Computed values

LAK on r²SCAN geometries run on non-crystalline In–Ga–Zn oxide with [In]:[Ga]:[Zn] = 4:2:3, O atom (bonded to 2 In and 2 Ga; 2.74 Å from the defect) at an O vacancy (charge +2; the missing O was bonded to 1 In, 2 Ga and 1 Zn; nearest metals In at 2.2 Å, Ga at 2.2 Å, Ga at 2.4 Å, Zn at 3.1 Å and Ga at 3.2 Å) (remark: such values missed their lab check; a learned potential made the glass; the structure isn't a minimum in HSE06) finished: C_Q (e²qQ/h) of ¹⁷O = -1.97 MHz
optB88-vdW//rev-vdW-DF2 run on NiSi(010) surface step COH(ad) → CO(ad) + H(ad) (Ni/Si-terminated, cell edges b < a < c) (remark: the same calculation in rev-vdW-DF2 missed its lab check) finished: barrier height from the adsorbed reactant to the transition state = 0.51 eV
rev-vdW-DF2 run on single Ni dopant replacing a host atom 1.8 Å under the Rh(100) surface (remark: this method missed its lab check on pure metals) finished: substitutional formation energy referenced to ferromagnetic solid Ni and to solid Rh = 0.18 eV, impurity segregation energy, E(this site) − E(same site type 3.7 Å deep) = -0.06 eV
DD-PBE0 on HSE06 geometries run on diamond cubic Si (space group Fd-3m), Al on Si's site next to interstitial Fe, charge 0, spin 3/2, about Cs symmetry, nucleus: Si with 4 Si at 2.32 to 2.39 Å and 1 Fe at 2.50 Å, 2.5 Å from the atom with the most spin finished: integrated spin magnetization in the atom's Voronoi volume = 0.019 electrons
PBE0-D3(BJ)//ωB97X-D3(BJ) run on reactant complex of the gas-phase abstraction Pt(MeCp)(CH3)3 + Cl → Pt(cyclo[C(CH2)CHCHCHCH])(CH3)3 + HCl, spin multiplicity 2 (remark: not checked against measurements) finished: enthalpy relative to the separated reactants at 298 K = -125.7 kJ/mol
PBEsol + Kubo-Greenwood run on Ta2N (space group P-3m1), randomly placed W atoms on Ta sites, 3.0 per 100 lattice sites, or 5% of the Ta sites, atoms at rest, averaged over directions (remark: not checked against measurements; the extrapolation to zero broadening is over 20% unsure) finished: residual resistivity ρ0 = 8.2 micro-ohm cm, specific residual resistivity of the defects ρ0/c = 2.7 μΩ cm per % of sites
HSE06 run on V_O with added H near the a-HfO2/a-In3GaZn2O8 interface, within non-crystalline HfO2, 0.8 Å from interface no. 1 (remark: one site in one model; the defect moves or rebonds away from this site; a lower structure may be missing; the passivant doesn't stay bonded at the defect; not checked against measurements) finished: binding energy (positive if bound) relative to interstitial H 5.6 Å into the amorphous HfO2, Fermi level at the VBM of amorphous In3GaZn2O8 = -0.17 eV, binding energy (positive if bound) relative to interstitial H 5.6 Å into the amorphous HfO2, Fermi level at mid-gap of amorphous In3GaZn2O8 = -0.17 eV, E_bind (> 0 if bound) relative to interstitial H 5.6 Å into amorphous HfO2, EF at CBM (a-In3GaZn2O8) = -0.17 eV
r2SCAN run on low-density a-InGaZnO4 model with ρ = 5.53 g·cm⁻³, Ga atom (bonded to 4 O; 3.97 Å from the defect) at interstitial H (charge -1; as H on metal; nearest metals Zn at 1.7 Å, Zn at 1.7 Å, Ga at 3.3 Å, Zn at 3.5 Å and In at 3.7 Å) (remark: such values missed their lab check; a learned potential made the glass; usually not the lowest form at this charge) finished: ⁷¹Ga quadrupolar coupling constant C_Q = -15.1 MHz, electric field gradient asymmetry parameter = 0.25
a collision-limit estimate on ωB97M-V//PBE0-D3(BJ) run on gas-phase reaction ZrCl4(NCMe) → ZrCl4 + MeCN, NCMe: acetonitrile (remark: not checked against measurements) finished: log10(k∞,max/s⁻¹) at 200 °C = 9.5, log10(k∞,max/s⁻¹) at 300 °C = 10.9, log10(k∞,max/s⁻¹) at 400 °C = 11.8
RPBE on rescaled PBEsol geometries run on NiAl (space group Pm-3m, no. 221), [1-10]-oriented step edge on the (110) face, stepped (2 2 -1) surface, 5.7 Å terraces separated by unreconstructed monolayer-high steps, edge termination favored by PBEsol at the middle of the chemical potential range, least coordinated site Al with 7 neighbors, 0.5 Al atoms per period above the bulk-plus-terrace count (remark: such dipoles came out smaller than the few measured ones) finished: step dipole moment per repeat unit (positive when it reduces the work function) = 0.183 D
HSE06 run on zinc-blende SiGe, Re_Si center, chemically ordered alloy, total spin moment of 2 μ_B in the +1 charge state and 1 μ_B in the 0 charge state finished: charge-state transition level (+/0) referenced to the VBM = 0.04 eV, charge-state transition level (+/0) under the CBM = 1.06 eV
ωB97X-D3(BJ) run on gaseous GaMe2Cl, name: chlorodimethylgallium finished: Ga–C distance (center to ligand) = 1.953 angstrom, Ga–Cl separation = 2.170 angstrom, carbon–gallium–carbon angle = 133 deg, θ_min(C–Ga–Cl) = 113 deg, largest angle subtended at Ga by C and Cl = 114 deg
r²SCAN+rVV10 run on (Sn_WV_Se) pair in suspended monolayer 2H-WSe2 (remark: not checked against measurements) finished: binding energy Eb (positive = bound) for neutral defects = 1.23 eV
r²SCAN ΔSCF on r²SCAN+rVV10 geometries run on Mo(110) with one threefold-site O atom per two top-layer Mo atoms (2×1 periodicity), O atom (bonded to C, and to 2 Mo of the surface) of intact adsorbed HCOOH, surface concentration Γ = 0.89 nm⁻² (remark: not checked against measurements; at best metastable, as a reacted form is lower) finished: O 1s CLS vs. C-bonded O in gas-phase HCOOH (WF of the adsorbate-free surface added) = -0.88 eV, initial-state contribution to the O 1s core-level shift relative to O bonded to C in gas-phase HCOOH, with the work function of the adsorbate-free surface added = 2.69 eV, final-state relaxation contribution to the O 1s chemical shift from oxygen bonded to carbon in the free HCOOH molecule, vacuum-referenced by adding the adsorbate-free surface's work function = -3.57 eV
r²SCAN+rVV10 run on clean (100)-oriented TiN surface, (1-ethyl-1,4-cyclohexadiene)(ethylbenzene)ruthenium adsorbed on a full inhibitor layer of trimethoxy(propyl)silane (bound by Si(nPr)(OMe)3 → SiC5H13O2* + CH3O*; 1.7 per nm²), A = 1.78 nm² per cell (remark: its electronic state is in doubt) finished: closest-contact distance r_min from adsorbate H to inhibitor H = 2.14 angstrom, h(Ru) of the precursor above the uppermost heavy atom of the unperturbed layer = 2.9 angstrom, net molecular charge in the adsorbed state (Bader partitioning) = 0.00 e
r²SCAN+rVV10//rev-vdW-DF2 run on HCHO* dissociation to CH2* + O* on the IrAl(110) surface exposing both Al and Ir (remark: the same calculation in rev-vdW-DF2 missed its lab check) finished: barrier height from the adsorbed reactant to the transition state = 0.48 eV, ETS relative to the gas-phase reactant = -1.10 eV